Simulation summary

r²SCAN predicts that tin diffusion by exchange with a vacancy in IrAl (Pm-3m) (Al-site substitutional–vacancy pair, vacancy also on the Al site) (remark: this method missed its lab check; the ideal crystal is unstable in this method; an upper bound) has an activation energy of diffusion at a fixed vacancy concentration of 1.82 eV. PBEsol on r2SCAN geometries gives iridium diffusion by exchange with a vacancy in NbAl3 (I4/mmm) (Al-site substitutional–vacancy pair, vacancy also on the Al site) (remark: the same calculation in r2SCAN missed its lab check) an activation energy of diffusion at a fixed vacancy concentration of 1.99 eV. optB86b-vdW on r2SCAN geometries gives Nb migration by the vacancy mechanism in HfC (Fm-3m) (on Hf's site, paired with a vacancy of Hf) (remark: the same calculation in r2SCAN missed its lab check) an activation energy of diffusion at a fixed vacancy concentration of 5.92 eV. RPBE on r2SCAN geometries predicts that potassium diffusion by exchange with a vacancy in Ni2Al3 (P-3m1) (Al-site substitutional–vacancy pair, vacancy also on the Al site) (remark: the same calculation in r2SCAN missed its lab check; an upper bound) has an activation energy of diffusion at a fixed vacancy concentration of -0.11 eV. optB86b-vdW on r2SCAN geometries predicts that tantalum diffusion by exchange with a vacancy in TiB2 (P6/mmm) (Ti-site substitutional–vacancy pair, vacancy also on the Ti site) (remark: the same calculation in r2SCAN missed its lab check; may not be converged with the cell's size) has an activation energy of diffusion at a fixed vacancy concentration of 7.20 eV. optB86b-vdW on r2SCAN geometries gives magnesium diffusion by exchange with a vacancy in ZrN (Fm-3m) (Zr-site substitutional–vacancy pair, vacancy also on the Zr site) (remark: the same calculation in r2SCAN missed its lab check) an activation energy of diffusion at a fixed vacancy concentration of 4.13 eV. RPBE on r2SCAN geometries gives ruthenium diffusion by exchange with a vacancy in NiSi2 (Fm-3m) (Ni-site substitutional–vacancy pair, vacancy also on the Ni site) (remark: the same calculation in r2SCAN missed its lab check; an upper bound) an activation energy of diffusion at a fixed vacancy concentration of 3.51 eV. PBEsol on r2SCAN geometries predicts that calcium diffusion by exchange with a vacancy in OsAl (Pm-3m) (Os-site substitutional–vacancy pair, vacancy also on the Os site) (remark: the same calculation in r2SCAN missed its lab check; an upper bound) has an activation energy of diffusion at a fixed vacancy concentration of 2.59 eV. RPBE on r2SCAN geometries gives cadmium diffusion by exchange with a vacancy in ZrC (Fm-3m) (C-site substitutional–vacancy pair, vacancy also on the C site) (remark: the same calculation in r2SCAN missed its lab check) an activation energy of diffusion at a fixed vacancy concentration of 3.01 eV. optB86b-vdW on r2SCAN geometries predicts that antimony diffusion by exchange with a vacancy in NiAl (Pm-3m) (Al-site substitutional–vacancy pair, vacancy also on the Al site) (remark: the same calculation in r2SCAN missed its lab check; an upper bound) has an activation energy of diffusion at a fixed vacancy concentration of 1.43 eV. optB86b-vdW on r2SCAN geometries gives Sb migration by the vacancy mechanism in V2N (P-31m) (on V's site, paired with a vacancy of V) (remark: the same calculation in r2SCAN missed its lab check) an activation energy of diffusion at a fixed vacancy concentration of 1.98 eV. RPBE on r2SCAN geometries gives tungsten diffusion by exchange with a vacancy in ScAl (Pm-3m) (Al-site substitutional–vacancy pair, vacancy also on the Al site) (remark: the same calculation in r2SCAN missed its lab check; the whole cell distorts, so it may depend on the cell's size; an upper bound) an activation energy of diffusion at a fixed vacancy concentration of 2.76 eV.